Calculated properties

| compound | space group | system | functional | remark | formation enthalpy [eV] |
|---|---|---|---|---|---|
| ScGa2Al3N6 | Cm, No. 8 | neutral Sc_Ga center (site 1 of 2), supercell size: 36 atoms, reference: pure elements | RPBE | doubtful: it includes the strain energy of another functional's geometry | -2.08 |
| Li2NbBiO6 | R3, No. 146 | neutral v_Li center (3-fold site), supercell size: 40 atoms, reference: pure elements | PET-OMat-S (machine-learned potential) | - | 4.91 |
| Bi2InSbTe6 | - | neutral Te vacancy (site 5 of 6) in a sheet, 20-atom cell, from the pure elements | PBE | - | 1.07 |
| MoGeSi | Pmn2_1, No. 31 | neutral v_Ge center (8-fold site), supercell size: 24 atoms, reference: pure elements | SevenNet-l3i5 (machine-learned potential) | - | 1.39 |
| Cu2InAlO4 | R-3m, No. 166 | neutral Cu_Al center, supercell size: 32 atoms, reference: pure elements | MACE-MPA-0 (machine-learned potential) | - | 5.72 |
| hP12-WB2 | - | neutral v_W center, B-rich limit, 48-atom supercell | rev-vdW-DF2 | doubtful: it includes the strain energy of another functional's geometry | 1.08 |
| Mg2CdZnO4 | Cm, No. 8 | neutral v_Mg center (site 2 of 2), supercell size: 32 atoms, reference: pure elements | PET-OMat-S+D3(BJ) (machine-learned potential) | - | 8.11 |
| Al6P5As | Pmm2 | neutral P vacancy (site 2 of 3), 24-atom cell, from the pure elements | LDA | doubtful: it includes the strain energy of another functional's geometry | 4.33 |
| SnSi3 | P-6m2, No. 187 | neutral v_Sn center, Si-rich limit, 32-atom supercell | PBE | - | 1.94 |
| Ba2SrTi3O9 | Pm, No. 6 | neutral Ti_Ba center (site 2 of 2), supercell size: 30 atoms, reference: pure elements | SevenNet-l3i5 (machine-learned potential) | - | 2.50 |
| SiGe2N4 | P2_1/m, No. 11 | neutral v_N center (site 3 of 4), supercell size: 28 atoms, reference: pure elements | PBEsol | doubtful | 4.19 |
| Ta2O2F3 | C2/c, No. 15 | neutral v_Ta center, supercell size: 28 atoms, reference: pure elements | r2SCAN+SOC | doubtful: it includes the strain energy of another functional's geometry | 0.49 |